Calculated properties

Q: What does r2SCAN+rVV10 give for NH₂ on fluorinated monoclinic HfO₂(-111) with 18.3 F/nm² (molecularly adsorbed at 0.76 per nm²) (remark: the surface is metastable, as it has a lower form; a bond of the surface opens)?
A: The length of the shortest adsorbate-to-surface N-Hf bond is 2.35 Å and the largest adsorption-induced change in N-H bond length is -0.006 Å.